Formula & Symmetry & Case & expt. & Functional & Remark & Result \\
\hline
Ca7LaAg16Te16 & P-3m1 & - & - & HSEsol & - & maximum local moment m$_{max}$ 0.10 μB; net magnetization 0.01 T \\
Mg$_2$Pt & No. 140 & neutral platinum vacancy (V$_\text{Pt}$), Pt-rich & - & r²SCAN & - & E$_f$ 2.76 eV \\
Al$_2$CTe & No. 122 & (101) slab & - & r²SCAN & may be polar & surface energy γ 1.18 J/m^2 \\
strontium zirconium trioxide & No. 63 & - & - & a search for hops corrected in HSE06 (with a learned potential, which alone relaxed some or all structures) & - & HSE06 diffusion barrier for interstitial hydrogen along the most favourable path 0.456 eV \\
C$_5$Ta$_5$Zr & No. 12 & (20$\bar{1}$) slab & - & r²SCAN & - & surface energy γ 2.03 J/m^2 \\
MgOsO4 & Cmmm & (010) surface & - & HSE06, as a correction to r²SCAN+rVV10 & - & IP_HSE06 7.63 eV; electron affinity χ of the lowest-energy surface calculated with HSE06 5.92 eV \\
Ni$_{16}$Si$_7$Zr$_6$ G-phase & - & (110) slab & - & r²SCAN & - & ΔE_H$_2$O* (r2SCAN) -1.15 eV; ΔE_NH$_3$* (r2SCAN) -1.38 eV; E$_{ads}$(H$_2$O) − E$_{ads}$(NH$_3$) (r2SCAN) 0.236 eV \\
hexagonal GST-124 & - & - & formation enthalpy -79.14 kJ/mol, or -0.1172 eV/atom (layered tetradymite-like, 298 K, silver-saturated, extrapolated from 455-505 K, EMF of galvanic cells) & r²SCAN+D4 & - & formation energy -0.10 eV atom⁻¹ \\
SSc$_6$Se$_5$ & No. 12 & - & - & r²SCAN & - & volume per atom 20.1 Å³ per atom \\
BeGaIr$_2$ & No. 225 & fluorine interstitial (F$_\text{i}$) & - & r²SCAN & - & interstitial fluorine binding energy -1.46 eV; ΔV$_{rel}$(F_i) 12.2 Å³; net cell magnetic moment change ΔM for one added F atom 0.00 μB \\
Li3CuF6 & R-3 & - & - & r²SCAN+U+rVV10 & the magnetic order is undecided & magnetization M 0.00 μB per atom \\
Li$_2$O$_{13}$Si$_5$V$_2$ & No. 2 & - & - & r²SCAN & - & formation energy -2.76 eV atom⁻¹ \\
vacancy-ordered double perovskite thallium hexachlorozirconate & - & - & - & r²SCAN+rVV10 & - & volume per atom 27.1 Å³ per atom \\
CaNi5 & P6/mmm & (10-10) surface, no spin & - & r²SCAN & - & surface energy γ 1.87 J/m^2 \\
Na$_3$Pd & No. 225 & - & - & r²SCAN & - & theoretical density 3.19 g/cc; energy above the lowest-energy combination of other phases 85 meV/atom; cohesive energy 1.82 eV atom⁻¹; DOS(E$_F$) 0.35 per eV per atom \\
Ca2Ti3O8 & C2/m & - & - & a search for hops corrected in HSE06 (with a learned potential, which alone relaxed some or all structures) & here with no correction for the supercell's size & HSE06 diffusion barrier for interstitial copper along the most favourable path 0.572 eV \\